First-principles data

Cd5Cu [Pmmm], on the lattice of Ag5Cu
functional: DFT-PBEsol
ρ(300 K): 4.0 micro-ohm cm

orthorhombic YScPdCu [Amm2, #38]
functional: DFT (r2SCAN)
ρ(300 K): 28.6 micro-ohm cm